Simulation summary

Compound; Symmetry; System; Functional; Remark; Result
monoclinic HfO2; -; nearest-neighbor S_O–In_Hf pair, charge state +3, at the O site coordinated by 4 Hf at 2.14–2.25 Å; r²SCAN; such values missed their lab check; O 1s initial-state CLS (binding-energy scale, perfect-crystal reference) of one atom at a distance of 5.7 Å from the defect centre 0.78 eV
ordered Hf0.5Zr0.5O2; #7; nearest-neighbor Si_Hf–Al_Hf pair, defect with net charge -1 in the polar orthorhombic polymorph, (001) planes occupied alternately by hafnium and zirconium; r²SCAN; such values missed their lab check; "initial-state ΔEB(O 1s), defective minus perfect crystal, for a single atom 2.8 Å from the defect centre (highest signed value of 3 site types there) 0.16 eV; O 1s initial-state CLS (binding-energy scale, perfect-crystal reference) of one atom at a distance of 3.2 Å from the defect centre -0.38 eV; O 1s initial-state CLS (binding-energy scale, perfect-crystal reference) of one atom at a distance of 3.4 Å from the defect centre -0.16 eV; O 1s initial-state CLS (binding-energy scale, perfect-crystal reference) of one atom at a distance of 3.5 Å from the defect centre -0.55 eV; O 1s initial-state CLS (binding-energy scale, perfect-crystal reference) of one atom at a distance of 4.4 Å from the defect centre -0.73 eV; O 1s initial-state CLS (binding-energy scale, perfect-crystal reference) of one atom at a distance of 4.8 Å from the defect centre -0.67 eV"